Simulation summary

With ωB97M-V/C-PCM//B3LYP-D4, we obtain for F⁻-induced Ge-Ge bond breaking in Ge(GeH3)(OH)2-GeH3 (a germanium cluster model) in water (1 extra explicit H2O, 1 M etchant, associative mechanism) (remark: this method missed its lab check; with so few waters the separated reactants lie too high, so the etchant seems too reactive) a free energy of the pre-reaction complex with respect to the isolated reactants at 25 °C of -7.9 kJ mol⁻¹, a Gibbs free energy of the first transition state (Ge-F bond formation) relative to the separated reactants at 25 °C of 11.2 kJ mol⁻¹, a G_rel of the 1st intermediate (adduct, T = 25 °C, referenced to separated reactants) of -0.4 kJ mol⁻¹, a ΔG(separated reactants → TS2) for Ge–Ge bond cleavage at 25 °C of 51.2 kJ mol⁻¹, a G_rel of intermediate 2 after bond scission and attachment of a new group to the center (25 °C, reference: separated reactants) of 47.2 kJ mol⁻¹ and a G(TS3, H transfer) − G(isolated reactants) at 25 °C of 70.6 kJ mol⁻¹.

Calculations on the band of the Si-H stretch of SiH bonded to three Si (one mode per cell) at the reacting site after the step SnH4(g) → SnH3* + H* (at the two atoms of one dimer (bare Si and bare Si)) on bare Si(001) slab with the (2×1) reconstruction (2.4 nm² supercell) with r2SCAN+rVV10 (remark: not checked against measurements; the product may have lower forms) yield an IR intensity per cell from the dynamic dipole normal to the surface of 10 km/mol.